DFT results

polar orthorhombic HfO2 (space group Pca2_1), complex of an oxygen vacancy defect and scandium substituting for hafnium, charge +2, spin 1/2, on the O site with 3 Hf at a mean 2.10 Å, about C1 symmetry, nucleus: O with 3 Hf at 2.03 to 2.26 Å, 2.54 Å from the atom with the most spin
functional: r2SCAN on HSE06 geometries
remark: the electron may be partly the host's own; the sign means little, as η is near 1
electric quadrupole interaction constant eQV_zz/h of O-17: 2.13 MHz

product complex of the gas-phase abstraction Sc(acac)3 + OH → Sc(CH3C(O)CHC(CH2)O)(acac)2 + H2O, doublet; acac: acetylacetonate
functional: ωB97X-D3(BJ)
entropy with respect to the infinitely separated reactants (298 K, 1 bar): -125.8 J/(mol K)
q_Hirshfeld (first reactant fragment): 0.21 e
integrated spin density on the atoms of reactant 1: 1.00

a single B adatom on Nb(110)
functional: PBEsol
remark: the same calculation in r2SCAN+rVV10 missed its lab check on barriers; the adatom is metastable, as it's lower once it enters or rearranges the surface; it may sink or react before it hops
minimum activation energy for surface diffusion by hopping: 1.199 eV

an SnS-type monolayer of SiTe, relaxed from a polar start
functional: r2SCAN+rVV10
remark: not checked against measurements; another form is lower than the polar one
calculated Eg: 0.40 eV

gas-phase protolysis Rh(Me-amd)(CO)2 + N2H4 → Rh(NH2NH)(CO)2 + HMe-amd, HMe-amd: N,N'-dimethylacetamidine, Me-amd: N,N'-dimethylacetamidinate
functional: transition-state theory with Eckart tunneling on ωB97M-V//ωB97X-D3(BJ)
remark: this method missed its lab check on rates; overstated, as the saddle lies below the reactants
base-10 logarithm of the limiting high-pressure rate constant k∞ in cm³ molecule⁻¹ s⁻¹ at 100 °C: -13.8
base-10 logarithm of the limiting high-pressure rate constant k∞ in cm³ molecule⁻¹ s⁻¹ at 200 °C: -13.3
base-10 logarithm of the limiting high-pressure rate constant k∞ in cm³ molecule⁻¹ s⁻¹ at 300 °C: -13.5
base-10 logarithm of the limiting high-pressure rate constant k∞ in cm³ molecule⁻¹ s⁻¹ at 400 °C: -13.7

AlSb (space group F-43m), gallium on the aluminum sublattice at the Sb-core 90° Shockley partial dislocation, Burgers vector 1/6⟨112⟩, line along ⟨110⟩, glide plane (111), core structure: glide set, with the double-period reconstruction, one defect per 17.5 Å of line
functional: HSE06 on r2SCAN geometries
remark: the same calculation in r2SCAN missed its lab check in Si
dislocation binding energy for a Fermi level 0.31 eV above the valence band maximum, positive if attractive: 0.03 eV
dislocation binding energy for a Fermi level 1.01 eV above the valence band maximum, positive if attractive: 0.24 eV

Si2N2O (space group Cmc21), Al on Si's site next to a vacancy of N, in its lowest form at each charge
functional: r2SCAN
remark: the pair may not be bound; not checked against measurements
lowest eigenvalue of the elastic dipole tensor in charge state -2, with the Fermi level at the VBM (positive for lattice expansion): -1.1 eV
median eigenvalue of Pij for q = -2 and EF = Ev (positive = lattice expansion): 11.0 eV
maximum principal elastic dipole, charge -2, EF − E_VBM = 0 (positive for expansion): 19.4 eV

elementary step N2O* → N2* + O* on EtCp-covered Ir(111) (1.9 EtCp nm⁻²), 1.61 nm² cell
functional: harmonic transition-state theory on RPBE//rev-vdW-DF2
remark: no saddle was found on the path; the reactant is unbound in this method, so this means little
base-10 logarithm of the forward reaction rate constant in s⁻¹ at 200 °C: 11.4
base-10 logarithm of the forward reaction rate constant in s⁻¹ at 300 °C: 11.8
base-10 logarithm of the forward reaction rate constant in s⁻¹ at 400 °C: 12.0

a single Co adatom on Au(111) under 1.5% of biaxial tension
functional: PBEsol
remark: the same calculation in r2SCAN+rVV10 missed its lab check on metal adatoms
ΔE_ads from the free atom (negative = exothermic): -3.391 eV

step SiH2I2* → SiH2I* + I* on I-precovered CoSi(100) (Co/Si termination, 5.1 I nm⁻²), 1.17 nm² cell
functional: rev-vdW-DF2
remark: this method missed its lab check on clean surfaces' barriers; it may split as it lands; the layer rearranges into a higher form than its reference, and a lower one may exist; the search may have missed a lower arrangement of the layer; only an estimate, as no saddle converged
activation barrier relative to the adsorbed reactant: 1.20 eV

amorphous In-Ga oxide (In:Ga = 1:2), O atom (bonded to 2 In and 1 Ga; 2.94 Å from the defect) at interstitial H (charge -1; as a hydroxyl; nearest metals Ga at 2.4 Å, Ga at 2.5 Å, Ga at 2.6 Å, Ga at 2.6 Å and In at 2.8 Å)
functional: LAK on r2SCAN geometries
remark: such values missed their lab check; a learned potential made the glass; metals trap two of the electrons, and in HSE06 such forms are almost never as stable as charge +1; includes a lasting rearrangement of the glass
¹⁷O C_Q: 5.98 MHz

Al(CH3CH(CH2)CH3)F adsorbed on Al-terminated NiAl(100)
functional: RPBE//rev-vdW-DF2
remark: the same calculation in rev-vdW-DF2 missed its lab check
formation energy taking Al(s), CH4(g), HF(g) and H2(g) as the reference states: 0.74 eV

clean Cu2O(111), reaction CuCl(NH3)* + H* (on O) → Cu vacancy holding 1 H + CuCl(NH3)(g) at a top Cu atom (originally bonded to 1 O), 1.24 nm² cell
functional: rev-vdW-DF2//r2SCAN+rVV10
remark: not checked against measurements; a state may be metastable; its electronic state is in doubt
energy required for desorption of the etch product: 2.06 eV

amorphous multicomponent oxide with In, Ga and Zn cations in a mole ratio of 1:2:1, Zn atom (bonded to 4 O; 3.02 Å from the defect) at interstitial H (charge -1; as a hydroxyl; nearest metals In at 2.5 Å, Zn at 2.6 Å, In at 2.7 Å, In at 2.7 Å and Zn at 2.8 Å)
functional: LAK on r2SCAN geometries
remark: such values missed their lab check; a learned potential made the glass; it may ionize in a larger cell; metals trap two of the electrons, and in HSE06 such forms are almost never as stable as charge +1; includes a lasting rearrangement of the glass
⁶⁷Zn C_Q: -22.5 MHz

Al3Zr (space group I4/mmm), freestanding nanowire (growth direction [100], diameter 1.15 nm), D023 structure, 24 atoms per repeat, as Al18Zr6
functional: RPBE on rescaled r2SCAN geometries
remark: functionals differ widely on its moments
electronic density of states at the Fermi energy, N(EF): 0.703 states/(eV atom)

N,H-codoped tetragonal HfO2 (P42/nmc) with anion-site fractions of 1.56% N and 1.56% H, stress-free, Hf32O62NH cell
functional: r2SCAN+rVV10
unit-cell volume per cation site: 32.91 Å^3